Simulation summary

* cubic AlAs, P substitutional on As (P_As), Δμi = 0 for all elements, relative to the elemental phases: r2SCAN with HSE06 band edges (remark: not checked against measurements) formation energy (EF = Eg/2) -0.20 eV, most stable charge state with the Fermi level at midgap 0.00 e
* wurtzite CdS, Sb substitutional on Cd (Sb_Cd), Δμi = 0 for all elements, relative to the elemental phases: rev-vdW-DF2 with HSE06 band edges (remark: not checked against measurements) formation energy (EF = Eg/2) 1.55 eV, most stable charge state with the Fermi level at midgap 1 e
* MgO (Fm-3m), interstitial Ar, with the pure elements as reservoirs: r2SCAN with HSE06 band edges (remark: a lower state may be missing; not checked against measurements) formation energy (EF = Eg/2) 12.57 eV, most stable charge state with the Fermi level at midgap 0.00 e
* HfZrO4 (Cmmm), interstitial Si, with the pure elements as reservoirs: rev-vdW-DF2 with HSE06 band edges (remark: a lower state may be missing; an unsure finite-size correction; not checked against measurements) formation energy (EF = Eg/2) -1.10 eV, most stable charge state with the Fermi level at midgap 4 e
* molybdenite (MoS2) (P63/mmc), Co substitutional on Mo (Co_Mo), Δμi = 0 for all elements, relative to the elemental phases: HSE06 (remark: a hybrid suits this metal reservoir poorly; not checked against measurements) formation energy (EF = Eg/2) 4.00 eV, most stable charge state with the Fermi level at midgap -1 e, energy of formation for net charge 0 with the electron chemical potential at the VBM 4.34 eV, energy of formation for net charge -1 with the electron chemical potential at the VBM 4.73 eV, energy of formation for net charge -2 with the electron chemical potential at the VBM 5.72 eV
* monoclinic HfO2 (P21/c), Li on Hf's site, with the pure elements as reservoirs: r2SCAN with HSE06 band edges (remark: not checked against measurements) formation energy (EF = Eg/2) 7.03 eV, most stable charge state with the Fermi level at midgap -3 e
* hexagonal La2O3 (P-3m1), Sb substitutional on La (Sb_La), Δμi = 0 for all elements, relative to the elemental phases: HSE06 (remark: a hybrid suits this metal reservoir poorly; not checked against measurements) formation energy (EF = Eg/2) 5.92 eV, most stable charge state with the Fermi level at midgap 0.00 e, energy of formation for net charge +2 with the electron chemical potential at the VBM 1.03 eV, energy of formation for net charge 0 with the electron chemical potential at the VBM 5.92 eV
* wurtzite InN (P63mc), Al at an interstitial site (Al_i), Δμi = 0 for all elements, relative to the elemental phases: rev-vdW-DF2 with HSE06 band edges (remark: an unsure finite-size correction; a lower state may be missing; not checked against measurements) formation energy (EF = Eg/2) -1.25 eV, most stable charge state with the Fermi level at midgap 3 e
* ScAl7N8 (Cm), Mo on Al's site, an ordered alloy, on the 2a site with 4 N neighbours at a mean 1.91 Å, with the pure elements as reservoirs: rev-vdW-DF2 with HSE06 band edges (remark: not checked against measurements) formation energy (EF = Eg/2) 4.28 eV, most stable charge state with the Fermi level at midgap 1 e
* In3AlAs4 (P-43m), interstitial P, an ordered alloy, with the pure elements as reservoirs: HSE06 (remark: a lower state may be missing; not checked against measurements) formation energy (EF = Eg/2) 2.54 eV, most stable charge state with the Fermi level at midgap 1 e, energy of formation for net charge +1 with the electron chemical potential at the VBM 2.02 eV, energy of formation for net charge 0 with the electron chemical potential at the VBM 2.86 eV
* trigonal YOF, H at an interstitial site (H_i), Δμi = 0 for all elements, relative to the elemental phases: rev-vdW-DF2 with HSE06 band edges (remark: a lower state may be missing; not checked against measurements) formation energy (EF = Eg/2) 0.90 eV, most stable charge state with the Fermi level at midgap 1 e
* B-Ta2O5 (C2/c), interstitial Na, with the pure elements as reservoirs: HSE06 (remark: a lower state may be missing; not checked against measurements) formation energy (EF = Eg/2) -1.83 eV, most stable charge state with the Fermi level at midgap 1 e, energy of formation for net charge +1 with the electron chemical potential at the VBM -4.21 eV, energy of formation for net charge 0 with the electron chemical potential at the VBM 0.45 eV
* tetragonal PbTiO3, Fe substitutional on Ti (Fe_Ti), Δμi = 0 for all elements, relative to the elemental phases: rev-vdW-DF2 with HSE06 band edges (remark: not checked against measurements) formation energy (EF = Eg/2) 5.59 eV, most stable charge state with the Fermi level at midgap -1 e
* c-BAs, Na substitutional on B (Na_B), Δμi = 0 for all elements, relative to the elemental phases: HSE06 (remark: not converged with the cell's size; not checked against measurements) formation energy (EF = Eg/2) 5.05 eV, most stable charge state with the Fermi level at midgap 0.00 e, energy of formation for net charge 0 with the electron chemical potential at the VBM 5.05 eV
* monoclinic As2Se3 (P21/c), Cl at an interstitial site (Cl_i), Δμi = 0 for all elements, relative to the elemental phases: rev-vdW-DF2 with HSE06 band edges (remark: a lower state may be missing; not converged with the cell's size; not checked against measurements) formation energy (EF = Eg/2) 0.11 eV, most stable charge state with the Fermi level at midgap -1 e
* HfSiO4 (I41/amd), C substitutional on O (C_O), Δμi = 0 for all elements, relative to the elemental phases: r2SCAN with HSE06 band edges (remark: not checked against measurements) formation energy (EF = Eg/2) 8.93 eV, most stable charge state with the Fermi level at midgap -1 e
* cubic SrTiO3, In substitutional on Sr (In_Sr), Δμi = 0 for all elements, relative to the elemental phases: r2SCAN with HSE06 band edges (remark: not checked against measurements) formation energy (EF = Eg/2) 4.37 eV, most stable charge state with the Fermi level at midgap 1 e
* zinc-blende InAs (F-43m), W at an interstitial site (W_i), Δμi = 0 for all elements, relative to the elemental phases: rev-vdW-DF2 with HSE06 band edges (remark: a lower state may be missing; not checked against measurements) formation energy (EF = Eg/2) 4.43 eV, most stable charge state with the Fermi level at midgap 3 e
* 2H-WSe2, Sn substitutional on W (Sn_W), Δμi = 0 for all elements, relative to the elemental phases: rev-vdW-DF2 with HSE06 band edges (remark: not checked against measurements) formation energy (EF = Eg/2) 3.90 eV, most stable charge state with the Fermi level at midgap -1 e
* β-Ga2O3, Nb substitutional on Ga (Nb_Ga), Wyckoff letter i, multiplicity 4, first shell of 6 O, mean neighbour distance 2.00 Å, atoms exchanged with the pure elements: rev-vdW-DF2 with HSE06 band edges (remark: a lower state may be missing; not checked against measurements) formation energy (EF = Eg/2) -2.88 eV, most stable charge state with the Fermi level at midgap 2 e
* BiSbTe3 (P2/m), Hf on Bi's site, an ordered alloy, with the pure elements as reservoirs: r2SCAN+rVV10 with HSE06 band edges (remark: an unsure finite-size correction; not checked against measurements) formation energy (EF = Eg/2) -1.70 eV, most stable charge state with the Fermi level at midgap 1 e
* YAl3N4 (Cm), Na on Al's site, an ordered alloy, on the 2a site with 4 N neighbours at a mean 1.95 Å, with the pure elements as reservoirs: r2SCAN with HSE06 band edges (remark: not converged with the cell's size; not checked against measurements) formation energy (EF = Eg/2) 4.54 eV, most stable charge state with the Fermi level at midgap -2 e
* C-type Dy2O3, N substitutional on O (N_O), Δμi = 0 for all elements, relative to the elemental phases: HSE06 (remark: the guest's 4f shell is frozen; not checked against measurements) formation energy (EF = Eg/2) 5.42 eV, most stable charge state with the Fermi level at midgap -1 e, energy of formation for net charge +3 with the electron chemical potential at the VBM 1.28 eV, energy of formation for net charge +2 with the electron chemical potential at the VBM 2.34 eV, energy of formation for net charge 0 with the electron chemical potential at the VBM 5.78 eV, energy of formation for net charge -1 with the electron chemical potential at the VBM 8.16 eV
* rhombohedral Sb2Te3, P at an interstitial site (P_i), Δμi = 0 for all elements, relative to the elemental phases: r2SCAN+rVV10 with HSE06 band edges (remark: an unsure finite-size correction; a lower state may be missing; not checked against measurements) formation energy (EF = Eg/2) 1.75 eV, most stable charge state with the Fermi level at midgap -1 e